Compound & Symmetry & Method & Result \\
\hline
CeCm3(PO4)4 & Cm & r2SCAN+U & Ce 5d orbital occupancy per atom 1.1; barycentre of the filled part of the Ce 5d band referenced to the valence band edge E_v -6.08 eV; Ce 4f orbital occupancy per atom 1.2; barycentre of the filled part of the Ce 4f band referenced to the valence band edge E_v -0.29 eV; Cm 6d electron count per atom (filled states) 1.1; ε_6d − E_VBM (Cm, occupied states) -6.09 eV \\
Rb2Ge4O7 & P-3m1 & r2SCAN meta-GGA & O 2p orbital occupancy per atom 5.1; barycentre of the filled part of the O 2p band referenced to the valence band edge E_v -3.40 eV \\
PdRh2 & P-3m1 & r2SCAN meta-GGA & Rh 4d orbital occupancy per atom 8.1; centre of gravity of the occupied Rh 4d states with respect to the Fermi energy -2.98 eV; Pd 4d orbital occupancy per atom 9.2; centre of gravity of the occupied Pd 4d states with respect to the Fermi energy -3.10 eV \\
Au3Lu3Sb4 & I-43d & r2SCAN meta-GGA & Sb 5s orbital occupancy per atom 1.6; barycentre of the filled part of the Sb 5s band referenced to the valence band edge E_v -9.31 eV; Sb 5p orbital occupancy per atom 3.7; barycentre of the filled part of the Sb 5p band referenced to the valence band edge E_v -2.89 eV \\
V2ZnTe2O10 & P-1 & r2SCAN meta-GGA & Te 5p orbital occupancy per atom 1.8; barycentre of the filled part of the Te 5p band referenced to the valence band edge E_v -4.47 eV; O 2p orbital occupancy per atom 4.9; barycentre of the filled part of the O 2p band referenced to the valence band edge E_v -2.91 eV \\
Pd4Lu3 & R-3 & r2SCAN meta-GGA & Lu 5d orbital occupancy per atom 2.0; centre of gravity of the occupied Lu 5d states with respect to the Fermi energy -2.85 eV; Lu 4f orbital occupancy per atom 14; centre of gravity of the occupied Lu 4f states with respect to the Fermi energy -5.06 eV; Pd 4d orbital occupancy per atom 9.3; centre of gravity of the occupied Pd 4d states with respect to the Fermi energy -3.46 eV \\
FeCaB14 & Imma & r2SCAN meta-GGA & Fe 3d orbital occupancy per atom 6.6; barycentre of the filled part of the Fe 3d band referenced to the valence band edge E_v -2.80 eV; B 2p orbital occupancy per atom 2.5; barycentre of the filled part of the B 2p band referenced to the valence band edge E_v -5.68 eV \\
GaCu3 & P63/mmc & r2SCAN meta-GGA & Cu 3d orbital occupancy per atom 9.7; centre of gravity of the occupied Cu 3d states with respect to the Fermi energy -3.40 eV; Ga 4s orbital occupancy per atom 1.4; centre of gravity of the occupied Ga 4s states with respect to the Fermi energy -7.20 eV; Ga 4p orbital occupancy per atom 2.8; centre of gravity of the occupied Ga 4p states with respect to the Fermi energy -4.02 eV \\